DFT results

With HSE06, we obtain for an As dangling bond (backed by one As, one Ga and one In) with added OH near the interface of Al2O3 on As-terminated In0.5Ga0.5As(001) (distance from interface 1 0.9 Å, within In0.5Ga0.5As, upper (001) face ending in As and adjoining Al2O3) (remark: one site in one model; the carrier is trapped on other atoms nearby; the site was built around H, so may be tight; a lower structure may be missing; the passivant doesn't stay bonded at the defect; the defect moves or rebonds away from this site; not checked against measurements) a binding energy (positive if bound) relative to a free OH radical (Fermi level at the VBM of In0.5Ga0.5As) of 3.59 eV. Calculations on a Si dangling bond (backed by two O and one Si) with added OH near the interface of SiO2 on Si(110) (1.4 Å into the a-SiO2 from interface 1) with r2SCAN (remark: one site in one model; the site was built around H, so may be tight; a lower structure may be missing; not checked against measurements) yield a dissociation energy into the defect plus a free OH radical (positive if bound), charge 0 conserved of 5.52 eV, a binding energy (positive if bound) relative to a free OH radical (Fermi level at the VBM of Si) of 5.23 eV, a binding energy (positive if bound) relative to a free OH radical (Fermi level at mid-gap of Si) of 5.52 eV and a binding energy (positive if bound) relative to a free OH radical (Fermi level at the CBM of Si) of 5.52 eV.